Relaxed structures from a DFT study of these cases:
- Pt in place of one Ti atom in the top plane of the Si/Ti-terminated C54-TiSi2(131) surface; axes a < b < c
- Pt in place of one Ti atom 0.6 Å below the Si/Ti-terminated C54-TiSi2(131) surface; axes a < b < c
- Pt in place of one Ti atom 2.8 Å below the Si/Ti-terminated C54-TiSi2(131) surface; axes a < b < c
- Pt in place of one Ti atom 4.6 Å below the Si/Ti-terminated C54-TiSi2(131) surface; axes a < b < c

They can include metastable forms, forms that only their symmetry keeps from distorting, and reference structures, such as a clean host or a free molecule. Many lattices were held, and may come from another functional. Learned potentials proposed many of the starting structures, and made any amorphous part.

A slab (1 Pt, 40 Si and 19 Ti atoms), relaxed in rev-vdW-DF2 with the first 18 atoms held:
60
Lattice="8.3057 0 0 -4.139 8.8658 0 0 0 23.3" pbc="T T F"
Si -1.577 3.965 5.5
Si 1.216 3.954 5.54
Ti 3.972 3.96 5.52
Ti -2.25 8.393 5.52
Si 0.507 8.398 5.5
Si 3.299 8.387 5.54
Si 0.493 1.588 6.075
Si 3.285 1.577 6.115
Ti 6.042 1.582 6.095
Ti -0.18 6.015 6.095
Si 2.576 6.021 6.075
Si 5.368 6.01 6.115
Ti -0.194 3.316 7.821
Si 2.562 3.321 7.801
Si 5.355 3.31 7.841
Si -0.868 7.743 7.841
Ti 1.889 7.749 7.821
Si 4.646 7.754 7.801
Si 4.607 0.957 8.324
Si -1.612 5.389 8.326
Ti 1.864 0.942 8.367
Si 7.42 0.933 8.381
Si 1.199 5.365 8.382
Ti 3.952 5.37 8.37
Si 1.179 2.668 10.134
Ti 3.956 2.676 10.113
Si 6.709 2.669 10.098
Ti -2.272 7.104 10.111
Si 0.474 7.096 10.077
Si 3.26 7.09 10.124
Si 0.471 0.316 10.644
Si 3.248 0.306 10.679
Ti 6 0.289 10.689
Ti -0.213 4.729 10.7
Si 2.557 4.724 10.673
Si 5.341 4.729 10.707
Si 2.534 2.048 12.392
Ti 1.847 6.439 12.384
Si 4.628 6.465 12.426
Ti -0.205 2.031 12.453
Si 5.36 2.011 12.481
Si -0.871 6.427 12.485
Si 0.376 8.538 12.875
Si 3.335 8.509 12.889
Si -1.641 4.083 12.973
Ti 3.927 4.094 12.991
Ti -2.291 8.532 12.97
Si 1.213 4.073 13.089
Si 6.598 1.409 14.642
Ti 3.924 1.412 14.683
Ti -2.277 5.86 14.7
Si 0.324 5.886 14.712
Si 1.188 1.37 14.778
Si 3.374 5.82 14.814
Pt 1.924 7.833 14.843
Ti -0.248 3.442 15.259
Si 2.485 3.544 15.301
Si 5.274 3.525 15.313
Si -3.662 7.933 15.308
Si -0.985 7.98 15.355

A slab (1 Pt, 40 Si and 19 Ti atoms), relaxed in rev-vdW-DF2 with the first 18 atoms held:
60
Lattice="8.3057 0 0 -4.139 8.8658 0 0 0 23.3" pbc="T T F"
Si -1.577 3.965 5.5
Si 1.216 3.954 5.54
Ti 3.972 3.96 5.52
Ti -2.25 8.393 5.52
Si 0.507 8.398 5.5
Si 3.299 8.387 5.54
Si 0.493 1.588 6.075
Si 3.285 1.577 6.115
Ti 6.042 1.582 6.095
Ti -0.18 6.015 6.095
Si 2.576 6.021 6.075
Si 5.368 6.01 6.115
Ti -0.194 3.316 7.821
Si 2.562 3.321 7.801
Si 5.355 3.31 7.841
Si -0.868 7.743 7.841
Ti 1.889 7.749 7.821
Si 4.646 7.754 7.801
Si 4.608 0.957 8.322
Si -1.61 5.392 8.319
Ti 1.863 0.941 8.371
Si 7.424 0.927 8.376
Si 1.197 5.363 8.369
Ti 3.949 5.373 8.361
Si 1.182 2.66 10.138
Ti 3.957 2.669 10.115
Si 6.71 2.656 10.085
Ti -2.279 7.114 10.104
Si 0.492 7.098 10.066
Si 3.262 7.101 10.114
Si 2.547 4.73 10.645
Si 0.465 0.316 10.68
Si 3.252 0.303 10.685
Ti 6.008 0.286 10.7
Ti -0.216 4.725 10.688
Si 5.354 4.723 10.69
Si -0.837 6.507 12.329
Si 4.575 6.491 12.276
Si 2.558 2.02 12.395
Ti 1.878 6.446 12.433
Ti -0.212 2.023 12.469
Si 5.352 1.994 12.484
Si -1.639 4.092 12.84
Ti 3.927 4.087 12.929
Si 1.206 4.047 13.014
Ti -2.298 8.521 13.01
Si 0.461 8.494 12.988
Si 3.337 8.475 13.116
Pt -2.27 5.884 14.475
Si 1.235 1.429 14.741
Ti 3.94 1.406 14.677
Si 6.584 1.418 14.678
Si 0.468 5.8 14.71
Si 3.252 5.802 14.698
Ti -0.272 3.462 15.234
Ti 1.853 7.82 15.227
Si 2.588 3.492 15.303
Si 5.323 3.572 15.251
Si -0.856 7.859 15.277
Si 4.551 7.917 15.328

A slab (1 Pt, 40 Si and 19 Ti atoms), relaxed in rev-vdW-DF2 with the first 18 atoms held:
60
Lattice="8.3057 0 0 -4.139 8.8658 0 0 0 23.3" pbc="T T F"
Si -1.577 3.965 5.5
Si 1.216 3.954 5.54
Ti 3.972 3.96 5.52
Ti -2.25 8.393 5.52
Si 0.507 8.398 5.5
Si 3.299 8.387 5.54
Si 0.493 1.588 6.075
Si 3.285 1.577 6.115
Ti 6.042 1.582 6.095
Ti -0.18 6.015 6.095
Si 2.576 6.021 6.075
Si 5.368 6.01 6.115
Ti -0.194 3.316 7.821
Si 2.562 3.321 7.801
Si 5.355 3.31 7.841
Si -0.868 7.743 7.841
Ti 1.889 7.749 7.821
Si 4.646 7.754 7.801
Si 4.605 0.966 8.32
Si -1.613 5.38 8.322
Ti 1.862 0.938 8.369
Si 7.421 0.938 8.38
Si 1.216 5.354 8.392
Ti 3.948 5.375 8.385
Si 0.439 7.124 10.004
Ti 3.96 2.657 10.139
Si 6.72 2.662 10.102
Ti -2.268 7.095 10.11
Si 3.314 7.147 10.059
Si 1.19 2.649 10.16
Si 2.542 4.725 10.56
Si 0.469 0.295 10.693
Si 3.273 0.285 10.728
Ti 6.001 0.301 10.661
Ti -0.205 4.723 10.672
Si 5.331 4.719 10.678
Pt 1.92 6.486 12.223
Ti -0.206 2.041 12.443
Si 2.503 2.045 12.388
Si -0.931 6.39 12.444
Si 4.696 6.414 12.419
Si 5.34 1.987 12.459
Si 0.436 8.457 12.916
Si -1.621 4.064 12.973
Ti 3.913 4.081 12.981
Ti -2.266 8.461 12.996
Si 3.353 8.46 13.091
Si 1.238 4.157 13.197
Si 1.235 1.374 14.691
Ti 3.95 1.358 14.652
Si 6.563 1.378 14.656
Ti -2.244 5.78 14.698
Si 3.49 5.673 15.067
Ti -0.285 3.401 15.212
Si 0.382 5.759 15.224
Si -0.782 7.833 15.207
Ti 1.892 7.789 15.16
Si 4.553 7.848 15.222
Si 2.488 3.472 15.309
Si 5.178 3.522 15.311

A slab (1 Pt, 40 Si and 19 Ti atoms), relaxed in rev-vdW-DF2 with the first 18 atoms held:
60
Lattice="8.3057 0 0 -4.139 8.8658 0 0 0 23.3" pbc="T T F"
Si -1.577 3.965 5.5
Si 1.216 3.954 5.54
Ti 3.972 3.96 5.52
Ti -2.25 8.393 5.52
Si 0.507 8.398 5.5
Si 3.299 8.387 5.54
Si 0.493 1.588 6.075
Si 3.285 1.577 6.115
Ti 6.042 1.582 6.095
Ti -0.18 6.015 6.095
Si 2.576 6.021 6.075
Si 5.368 6.01 6.115
Ti -0.194 3.316 7.821
Si 2.562 3.321 7.801
Si 5.355 3.31 7.841
Si -0.868 7.743 7.841
Ti 1.889 7.749 7.821
Si 4.646 7.754 7.801
Si 4.551 0.971 8.204
Si 7.469 0.926 8.258
Si -1.62 5.392 8.317
Ti 1.869 0.938 8.381
Si 1.211 5.366 8.388
Ti 3.948 5.377 8.376
Si 6.697 2.68 9.995
Si 0.437 7.12 10.043
Si 1.177 2.667 10.127
Ti 3.973 2.679 10.084
Ti -2.253 7.146 10.107
Si 3.353 7.094 10.208
Si 0.555 0.327 10.718
Si 3.214 0.332 10.692
Pt 6.032 0.279 10.683
Ti -0.183 4.716 10.694
Si 2.552 4.745 10.668
Si 5.383 4.731 10.702
Si 2.6 2.036 12.412
Si -0.836 6.434 12.434
Si 4.659 6.481 12.369
Ti -0.163 2.002 12.502
Si 5.415 1.961 12.516
Ti 1.952 6.449 12.48
Si -1.603 4.068 12.912
Ti 3.973 4.086 12.924
Si 1.24 4.063 13.044
Si 0.464 8.426 13.041
Ti -2.233 8.531 13.002
Si 3.459 8.44 13.298
Ti 3.988 1.367 14.614
Si 6.608 1.412 14.662
Ti -2.209 5.808 14.664
Si 0.419 5.835 14.694
Si 1.285 1.372 14.822
Si 3.416 5.792 14.768
Ti -0.231 3.42 15.206
Si 2.587 3.474 15.229
Si 5.263 3.503 15.257
Ti 1.882 7.829 15.254
Si -0.894 7.928 15.303
Si -3.637 7.877 15.403
